{"compound": "F at the Σ5 (310)[001] symmetric tilt grain boundary in bcc Mo", "system": "interstitial, 3.19 solute atoms per nm²", "method": "r²SCAN", "shortest F–Mo interatomic distance [Å]": 2.15, "Q_Bader of solute F [e]": -0.83, "normal expansion relative to the clean grain boundary [Å]": 0.16}